Calculated properties

Within r2SCAN+rVV10, the reaction MoF6 → MoF5* + F* on bare Rh(111) (0.99 nm² cell) (remark: r2SCAN+rVV10's magnetism here may be an artefact) is found to have a partial charge of the reacting Rh atom at the transition state from Bader analysis of -0.13 e, a partial charge of the reacting Mo atom at the transition state from Bader analysis of 2.51 e and a partial charge of the reacting F atom at the transition state from Bader analysis of -0.65 e.